First-principles data

crystal & case & method & remark & result \\
\hline
bare Al(111) & ordered monolayer of the phosphonic acid C8H19O3P (R-PO(OH)2 → RPO3H* + ½ H2, R = octyl), 3.63 molecules per nm², 1 per cell & BEEF-vdW on rev-vdW-DF2 geometries & this kind of calculation missed its lab check; such changes were mostly too negative; a thicker slab binds a little more weakly & WF shift vs. uncoated substrate -1.64 eV \\
uncoated rutile-phase TiO2(110) & ordered monolayer of the phosphonic acid C11H25O3P (R-PO(OH)2 → RPO3H* + H*, R = undecyl, H* on a surface anion), 3.49 molecules per nm², 2 per cell & BEEF-vdW on rev-vdW-DF2 geometries & this kind of calculation missed its lab check; sensitive to the slab's thickness; such changes were mostly too negative; protons moved, so the layer isn't quite the equation's product & change in work function after coating, taken as the vacuum-level step with band bending neglected -1.36 eV \\
adsorbate-free RuAl(110) & ordered monolayer of the carboxylic acid C13H10O2 (R-COOH → RCOO* + ½ H2, R = biphenyl-4-yl), 3.99 molecules per nm², 2 per cell & optB88-vdW on rev-vdW-DF2 geometries & this kind of calculation missed its lab check; r2SCAN+rVV10's magnetism here may be an artefact; such changes were mostly too negative; noisy by about 0.05 eV & WF shift vs. uncoated substrate -1.32 eV \\
adsorbate-free GaN(10-10) & ordered monolayer of the thiol C6HF5S (R-SH → RS* + H*, R = pentafluorophenyl, H* on a surface anion), 4.06 molecules per nm², 2 per cell & r2SCAN+rVV10 on rev-vdW-DF2 geometries & this kind of calculation missed its lab check; such changes were mostly too negative & change in work function after coating, taken as the vacuum-level step with band bending neglected 0.89 eV \\
bare (111)-oriented gold surface & ordered monolayer of the phosphonic acid C18H39O3P (R-PO(OH)2 → RPO3* + H2, R = octadecyl), 4.58 molecules per nm², 1 per cell & BEEF-vdW on rev-vdW-DF2 geometries & this kind of calculation missed its lab check; such changes were mostly too negative; without the herringbone reconstruction & WF shift vs. uncoated substrate 0.28 eV \\
bare Pt(111) & ordered monolayer of the phosphonic acid C2H7O3P (R-PO(OH)2 → RPO3H* + ½ H2, R = ethyl), 3.75 molecules per nm², 1 per cell & r2SCAN+rVV10 on rev-vdW-DF2 geometries & this kind of calculation missed its lab check; such changes were mostly too negative & WF shift vs. uncoated substrate -1.74 eV \\
bare (111)-oriented rhodium surface & ordered monolayer of the carboxylic acid C7HF5O2 (R-COOH → RCOO* + ½ H2, R = pentafluorophenyl), 2.68 molecules per nm², 1 per cell & BEEF-vdW on rev-vdW-DF2 geometries & this kind of calculation missed its lab check; such changes were mostly too negative & WF shift vs. uncoated substrate 0.28 eV \\
adsorbate-free TiC(100) & ordered monolayer of the carboxylic acid C13H26O2 (R-COOH → RCOO* + ½ H2, R = dodecyl), 4.29 molecules per nm², 2 per cell & BEEF-vdW on rev-vdW-DF2 geometries & this kind of calculation missed its lab check; such changes were mostly too negative & WF shift vs. uncoated substrate -0.34 eV \\
bare Ir(111) & ordered monolayer of the sulfonic acid C6H6O3S (R-SO3H → RSO3* + ½ H2, R = phenyl), 3.93 molecules per nm², 2 per cell & BEEF-vdW on rev-vdW-DF2 geometries & this kind of calculation missed its lab check; such changes were mostly too negative & WF shift vs. uncoated substrate -2.99 eV \\
bare CoSi2(111), ending in a Si-Co-Si trilayer & ordered monolayer of the phosphonic acid C18H39O3P (R-PO(OH)2 → RPO3H* + ½ H2, R = octadecyl), 4.1 molecules per nm², 2 per cell & BEEF-vdW on rev-vdW-DF2 geometries & this kind of calculation missed its lab check; such changes were mostly too negative; a proton has passed between the heads, so the equation gives their average form; includes a rearrangement of the surface & WF shift vs. uncoated substrate -3.07 eV \\
adsorbate-free NiAl(110) & ordered monolayer of the carboxylic acid C12H24O3 (R-COOH → RCOO* + ½ H2, R = 11-hydroxyundecyl), 3.46 molecules per nm², 2 per cell & rev-vdW-DF2 & this kind of calculation missed its lab check; such changes were mostly too negative & WF shift vs. uncoated substrate -1.77 eV \\
theta-TaN(0001) terminated by Ta & ordered monolayer of the carboxylic acid C11H5F17O2 (R-COOH → RCOO* + ½ H2, R = 1H,1H,2H,2H-perfluorodecyl), 2.69 molecules per nm², 1 per cell & optB88-vdW on rev-vdW-DF2 geometries & this kind of calculation missed its lab check; such changes were mostly too negative; noisy by about 0.05 eV; a carboxylate has bent over, and binds through its carbon too & WF shift vs. uncoated substrate -1.00 eV \\
α-Al2O3 (surface orientation (1-102), no adsorbates) & ordered monolayer of the amine C10H6F17N (R-NH2 → RNH2*, R = 1H,1H,2H,2H-perfluorodecyl), 3.08 molecules per nm², 3 per cell & r2SCAN+rVV10 on rev-vdW-DF2 geometries & this kind of calculation missed its lab check; such changes were mostly too negative & change in work function after coating, taken as the vacuum-level step with band bending neglected -1.04 eV \\
bare (001) surface of the monoclinic polymorph of ZrO2 & ordered monolayer of the phosphonic acid C18H39O3P (R-PO(OH)2 → RPO3H* + H*, R = octadecyl, H* on a surface anion), 2.48 molecules per nm², 2 per cell & optB88-vdW on rev-vdW-DF2 geometries & this kind of calculation missed its lab check; such changes were mostly too negative; the surface may rebuild to a lower form; protons moved, so the layer isn't quite the equation's product; includes a rearrangement of the surface & change in work function after coating, taken as the vacuum-level step with band bending neglected -1.51 eV \\
bare (110)-oriented molybdenum surface & ordered monolayer of the thiol C7H8S (R-SH → RS* + ½ H2, R = benzyl), 4.77 molecules per nm², 2 per cell & r2SCAN+rVV10 on rev-vdW-DF2 geometries & this kind of calculation missed its lab check; such changes were mostly too negative & WF shift vs. uncoated substrate -1.71 eV \\
bare tetragonal SrTiO3(001), TiO2-ended & ordered monolayer of the carboxylic acid C13H26O2 (R-COOH → RCOO* + H*, R = dodecyl, H* on a surface anion), 4.95 molecules per nm², 3 per cell & r2SCAN+rVV10 on rev-vdW-DF2 geometries & this kind of calculation missed its lab check; such changes were mostly too negative & change in work function after coating, taken as the vacuum-level step with band bending neglected -0.77 eV \\
hydroxylated monoclinic HfO2(001) with 7.6 bridging OH per nm² & ordered monolayer of the silanetriol C8H20O3Si (O-H* + R-Si(OH)3 → O-Si(OH)2R* + H2O, R = octyl), 3.79 molecules per nm², 1 per cell & rev-vdW-DF2 & this kind of calculation missed its lab check; such changes were mostly too negative; the silanes aren't cross-linked & change in work function after coating, taken as the vacuum-level step with band bending neglected -0.59 eV \\
adsorbate-free TiN(100) & ordered monolayer of the thiol C7H8S (R-SH → RS* + ½ H2, R = benzyl), 3.2 molecules per nm², 2 per cell & rev-vdW-DF2 & this kind of calculation missed its lab check; such changes were mostly too negative & WF shift vs. uncoated substrate 0.95 eV \\
bare (001) surface of the monoclinic polymorph of WO3 & ordered monolayer of the carboxylic acid C12H22O2 (R-COOH → RCOO* + H*, R = undec-10-enyl, H* on a surface anion), 3.69 molecules per nm², 2 per cell & BEEF-vdW on rev-vdW-DF2 geometries & this kind of calculation missed its lab check; such changes were mostly too negative; protons moved, so the layer isn't quite the equation's product & change in work function after coating, taken as the vacuum-level step with band bending neglected -1.52 eV \\
bare Ru(0001) & ordered monolayer of the amine C18H39N (R-NH2 → RNH2*, R = octadecyl), 5.29 molecules per nm², 1 per cell & r2SCAN+rVV10 on rev-vdW-DF2 geometries & this kind of calculation missed its lab check; such changes were mostly too negative & WF shift vs. uncoated substrate -3.27 eV \\
H-passivated Ge(111) surface with one H per top-layer Ge & ordered monolayer of the alkene C14H28 (Ge-H* + R-CH=CH2 → Ge-CH2CH2R*, R = dodecyl), 4.81 molecules per nm², 2 per cell & optB88-vdW on rev-vdW-DF2 geometries & this kind of calculation missed its lab check; such changes were mostly too negative & change in work function after coating, taken as the vacuum-level step with band bending neglected -0.90 eV \\
bare (111)-oriented nickel surface & ordered monolayer of the carboxylic acid C13H26O2 (R-COOH → RCOO* + ½ H2, R = dodecyl), 5.5 molecules per nm², 2 per cell & rev-vdW-DF2 & this kind of calculation missed its lab check; such changes were mostly too negative & WF shift vs. uncoated substrate -1.55 eV \\
uncoated beta-Ga2O3(010) & ordered monolayer of the amine C10H6F17N (R-NH2 → RNH2*, R = 1H,1H,2H,2H-perfluorodecyl), 1.46 molecules per nm², 1 per cell & BEEF-vdW on rev-vdW-DF2 geometries & this kind of calculation missed its lab check; such changes were mostly too negative & change in work function after coating, taken as the vacuum-level step with band bending neglected -0.65 eV \\
4H-polytype SiC(0001) with every topmost Si atom bearing one OH & ordered monolayer of the silanetriol C2H8O3Si (O-H* + R-Si(OH)3 → O-Si(OH)2R* + H2O, R = ethyl), 4.07 molecules per nm², 1 per cell & BEEF-vdW on rev-vdW-DF2 geometries & this kind of calculation missed its lab check; on the hexagonally stacked one of this polytype's two terraces; such changes were mostly too negative; the silanes aren't cross-linked; the uncoated slab has two close forms, which differ in work function & change in work function after coating, taken as the vacuum-level step with band bending neglected -0.08 eV \\
bare (100)-oriented copper surface & ordered monolayer of the thiol C11H25NS (R-SH → RS* + ½ H2, R = 11-aminoundecyl), 3.94 molecules per nm², 1 per cell & optB88-vdW on rev-vdW-DF2 geometries & this kind of calculation missed its lab check; without the metal adatoms that real thiolates bind; such changes were mostly too negative; noisy by about 0.05 eV & WF shift vs. uncoated substrate -2.49 eV \\
uncoated wurtzite-phase ZnO (10-10) & ordered monolayer of the amine C12H27N (R-NH2 → RNH2*, R = dodecyl), 2.98 molecules per nm², 1 per cell & optB88-vdW on rev-vdW-DF2 geometries & this kind of calculation missed its lab check; such changes were mostly too negative & change in work function after coating, taken as the vacuum-level step with band bending neglected -2.05 eV \\
bare Pd(111) & ordered monolayer of the carboxylic acid C11H5F17O2 (R-COOH → RCOO* + ½ H2, R = 1H,1H,2H,2H-perfluorodecyl), 2.54 molecules per nm², 1 per cell & BEEF-vdW on rev-vdW-DF2 geometries & this kind of calculation missed its lab check; r2SCAN+rVV10's magnetism here may be an artefact; such changes were mostly too negative; without spin, though the layer may be magnetic & WF shift vs. uncoated substrate -0.27 eV \\
uncoated rutile-phase SnO2(110) & ordered monolayer of the carboxylic acid C13H23F3O2 (R-COOH → RCOO* + H*, R = 12,12,12-trifluorododecyl, H* on a surface anion), 2.33 molecules per nm², 1 per cell & r2SCAN+rVV10 on rev-vdW-DF2 geometries & this kind of calculation missed its lab check; sensitive to the slab's thickness; such changes were mostly too negative & change in work function after coating, taken as the vacuum-level step with band bending neglected -1.13 eV \\
H-passivated Si(110) surface with one H per top-layer Si & ordered monolayer of the alkyne C8H6 (Si-H* + R-C≡CH → Si-CH=CHR*, R = phenyl), 4.79 molecules per nm², 2 per cell & rev-vdW-DF2 & this kind of calculation missed its lab check; such changes were mostly too negative & change in work function after coating, taken as the vacuum-level step with band bending neglected -0.96 eV \\
adsorbate-free ZrN(100) & ordered monolayer of the carboxylic acid C9H18O2 (R-COOH → RCOO* + ½ H2, R = octyl), 3.82 molecules per nm², 2 per cell & rev-vdW-DF2 & this kind of calculation missed its lab check; such changes were mostly too negative & WF shift vs. uncoated substrate 0.14 eV \\
bare Co(0001) & ordered monolayer of the sulfonic acid C6H6O3S (R-SO3H → RSO3* + ½ H2, R = phenyl), 4.76 molecules per nm², 2 per cell & optB88-vdW on rev-vdW-DF2 geometries & this kind of calculation missed its lab check; such changes were mostly too negative; noisy by about 0.05 eV & WF shift vs. uncoated substrate -2.67 eV \\
adsorbate-free W2N(001) (tetragonal, β-Mo2N prototype) & ordered monolayer of the carboxylic acid C9H18O2 (R-COOH → RCOO* + ½ H2, R = octyl), 3.64 molecules per nm², 2 per cell & optB88-vdW on rev-vdW-DF2 geometries & this kind of calculation missed its lab check; such changes were mostly too negative; noisy by about 0.05 eV & WF shift vs. uncoated substrate -1.34 eV \\